DFT results

We ran r2SCAN on a dilute Mg solute in Hf3SiC (Cmcm) and found that its solution energy of Mg on the Hf site is 1.59 eV, its heat of solution of magnesium on the hafnium sublattice at the solubility limit is 1.59 eV and its change in supercell volume on replacing one hafnium atom with magnesium is 0.0 Å^3.